Simulation summary

Task: estimate the GGA-PBEsol result for LiTl4F5 (I4/m).
Answer: directional harmonic mean hole mass ⟨1/mh*⟩⁻¹ 1.326 m_0, Hill shear modulus 12.08 GPa, E_VRH 30.99 GPa, c11 31.28 GPa and c12 13.81 GPa

Q: What does r²SCAN give for monoclinic Na2YScSe3S (Pm)?
A: The directional harmonic mean hole mass ⟨1/mh*⟩⁻¹ is 0.474 m_0, the maximum zone-centre phonon frequency ω_max of the modelled cell is 275.4 cm^-1 and the mixing energy relative to Na2YScSe4 and Na2YScS4 in the P2/m structure is 2.123 meV atom⁻¹.

Task: estimate the EV93 result for orthorhombic SrCaHgP2 (Cmc21).
Answer: directional harmonic mean hole mass ⟨1/mh*⟩⁻¹ 0.279 m_0

Q: What does GGA-PBEsol give for monoclinic ordered Ba0.125Sr0.875Ge2 (Pm) (remark: doubtful: the gap is so narrow that the bands may be inverted)?
A: The directional harmonic mean hole mass ⟨1/mh*⟩⁻¹ is 0.246 m_0.

Q: What does r²SCAN give for FrCsAgGaF6 (F-43m) (remark: doubtful)?
A: The directional harmonic mean hole mass ⟨1/mh*⟩⁻¹ is 2.442 m_0.

Task: estimate the r²SCAN result for monoclinic HgN2 (C2/m).
Answer: directional harmonic mean hole mass ⟨1/mh*⟩⁻¹ 0.504 m_0

Q: What does GGA-PBEsol give for monoclinic InAl2Ga2PAs4 (Cm)?
A: The directional harmonic mean hole mass ⟨1/mh*⟩⁻¹ is 0.157 m_0, the maximum zone-centre phonon frequency ω_max of the modelled cell is 405.4 cm^-1 and the mixing energy relative to InAl4PAs4 and InGa4PAs4 in the Cm structure is 0.818 meV atom⁻¹.

Task: estimate the r²SCAN result for tetragonal NaIn2SbTe2 (I-4m2).
Answer: directional harmonic mean hole mass ⟨1/mh*⟩⁻¹ 0.303 m_0

Task: estimate the GGA-PBEsol result for cubic Mg6ZrS8 (Fm-3m).
Answer: directional harmonic mean hole mass ⟨1/mh*⟩⁻¹ 0.579 m_0, Hill shear modulus 44.42 GPa, E_VRH 109.2 GPa, c11 126.8 GPa and c12 37.24 GPa

Q: What does WC give for monoclinic KRbSiF2Cl4 (Cm) (remark: doubtful)?
A: The directional harmonic mean hole mass ⟨1/mh*⟩⁻¹ is 1.440 m_0.

Task: estimate the GGA-PBEsol result for rhombohedral CsRb2Na3As2 (R-3m) (remark: doubtful: the gap is so narrow that the bands may be inverted).
Answer: directional harmonic mean hole mass ⟨1/mh*⟩⁻¹ 1.238 m_0

Q: What does vdW-DF-cx give for monoclinic Cs2ThSnS4 (P2/m) (remark: doubtful)?
A: The directional harmonic mean hole mass ⟨1/mh*⟩⁻¹ is 0.483 m_0.